DFT results

(2×1)-reconstructed Si(100) surface with one Si–OH and one Si–H per dimer, all Si–OH on the same side of the row, S atom (in COS; bonded to C) of reacted COS (inserted into a surface Si-Si bond), coverage 0.85 per nm² by r²SCAN on r²SCAN+rVV10 geometries (remark: the surface is metastable, as it has a lower form; other products may be lower) -> initial-state Bader charge of S (no core hole) 0.17 e
CdSe (space group P63mc), S on Se's site at the I2 stacking fault on (0001), charge 0 by r²SCAN (VASP) -> Bader charge of S at the site nearest the fault plane -0.9 e, distance from S on the site closest to the fault plane to its nearest Cd neighbor 2.570 Å, off-center displacement of S at the site closest to the fault plane 0.01 Å, QTAIM charge of S at a site remote from the fault -0.9 e, d_min(S–Cd) far from the fault 2.570 Å, distance of the S atom from its ideal site in the bulk-like region far from the fault 0.01 Å
tetragonal WSi2 (tungsten disilicide) (space group I4/mmm), sulfur diffusing interstitially, at the highest saddle for diffusion within the (001) plane, S next to 2 Si and 3 W by DFT (r2SCAN) -> q_Bader(S) -1.60 e, sulfur atomic volume V from Bader partitioning 14.8 Å3
wurtzite gallium nitride (space group P6_3mc), (F_{N} + S_{N}) complex, charge +1, atom: S with 4 Ga at 2.26 to 2.38 Å, part of the defect by DFT (r2SCAN) -> ground-state partial charge on sulfur from Bader analysis -1.01 e
Co (space group Fm-3m), S trapped at a vacancy, ferromagnetic, S next to 12 Co by RPBE -> q_Bader(S) -0.76 e, sulfur atomic volume V from Bader partitioning 14.9 Å3, S site moment, m(S) 0.09 μB, total magnetic moment change ΔM with respect to the pristine host -1.9 μB
2H-molybdenum disulphide, (N_{S} + Re_{Mo}) complex, 2H polytype, at the measured lattice, charge 0 by DFT (r2SCAN) -> average partial charge from Bader analysis of 2 sulfur atoms 4.0 Å away from the defect center -0.64 e, Bader charge on a single Mo atom at 4.0 Å from the defect centre 1.27 e
zinc-blende ZnS(110), with one H2S for each top Zn, a third of them split into SH and H, surface S atom (bonded to H and Zn, and to Hf of the adsorbate; accepting an H bond from S, donating an H bond to S; level with the adsorbate-free surface's top heavy atom) beside reacted HfCl4 (turned into Cl4H2HfS (with H2S from the slab, on S and Zn)), coverage 0.82 per nm² by r²SCAN on r²SCAN+rVV10 geometries (remark: the surface is metastable, as it has a lower form; other products may be lower) -> initial-state Bader charge of S (no core hole) -0.58 e, Q_Bader of S (final state, incl. core-hole charge) -0.40 e
an extra S atom in amorphous Ti42Si8N50, in one cell, at the highest saddle of the easiest endless path, with nearby atoms Ti 2.36, Ti 2.54, N 2.55, Ti 2.56, N 2.64, Ti 2.67, Ti 2.74, Ti 2.98 Å away by DFT (r2SCAN) (remark: a learned potential made the glass) -> Bader atomic charge q(S) -1.05 e, rough estimate of the partial volume of sulfur 8.6 Å3, largest displacement magnitude among host atoms (on N) 1.26 Å